First-principles data

Crystal & Symmetry & System & experimental value & Functional & Remark & Result \\
\hline
AlGaInP₃ & P3m1 & - & - & SCAN & - & effective mass of electrons 0.14 m_e \\
TeAsBr & P3m1 & - & - & HSE06+D3 & - & density ρ 5.460 g cm⁻³; mean NN distance 2.791 Å; a-axis lattice constant 3.923 Å; c-axis lattice parameter 6.443 Å; average of the 3 shortest interatomic distances from the Br site 2.864 Å \\
silver thioarsenate (Ag₃AsS₄) & Pmn2₁ & -1% biaxial strain in the (100) plane & - & HSE06 & - & theoretical E_gap 1.72 eV \\
BaO & P63mc & - & BaO (rocksalt, Fm-3m): band gap = 4.0 eV & DD-r²SCANH & - & theoretical E_gap 4.55 eV \\
AlCoMnTa & F4̄3m & - & - & r2SCAN & - & volume per atom 12.8 Å^3/atom \\
GaAg₂O₄ & I4₁/a & - & - & PBEsol & doubtful: the average over energy may be far from the value at the Fermi level itself, and can even change the other way & DOS near EF (about ±0.4 eV) 0.496 states/eV per atom \\
Tl₂HCl & P4/mmm & - & - & PBEsol & doubtful: the gap is so narrow that the bands may be inverted & effective mass of electrons 0.35 m_e \\
PtZr₇Si₈ & Cm & - & - & vdW-DF2 & doubtful: it includes the strain energy of another functional's geometry & formation enthalpy -0.49 eV per atom \\